Simulation summary

At the RPBE//rev-vdW-DF2 level, the reaction cyclo[CH2CH2CH2CHCH]* → cyclo[CH2CH2CHCHCH]* + H* on Al-terminated Al3Ta(110) (remark: the reactant is unbound in this method, so this means little) shows an E<sub>a</sub> from the adsorbed reactant of 1.27 eV.
According to rev-vdW-DF2//r2SCAN+rVV10, the etch step *WO2 + *F → WO2F(g) (the W is an adatom, and takes F from the terrace) on W(110) with 3.5 F/nm² on the terrace (1.13 nm² cell) (remark: not checked against measurements) has a ΔE<sub>rxn</sub> before desorption of the products of -0.21 eV.
According to r2SCAN with spin–orbit coupling, stumpflite (PtSb) (r2SCAN structure) has a Sharvin conductance per unit area through the (0001) plane of 0.646 ×10¹⁵ S/m², a Sharvin conductance per unit area through the (10-10) plane of 0.655 ×10¹⁵ S/m², a Sharvin conductance per unit area through the (11-20) plane of 0.665 ×10¹⁵ S/m² and a Sharvin conductance per unit area through the (10-11) plane of 0.644 ×10¹⁵ S/m².
At the PBEsol on HSE06 geometries level, the P<sub>Si</sub>–C<sub>N</sub> pair in beta-silicon nitride (P6<sub>3</sub>/m) (charge -1, spin 1/2, on the N site with 3 Si at a mean 1.74 Å, about Cs symmetry, nucleus: Si with 4 N at 1.74 to 1.77 Å, 3.02 Å from the atom with the most spin) (remark: this charge is never the stable one) shows a Voronoi spin population of the atom of 0.009 electrons.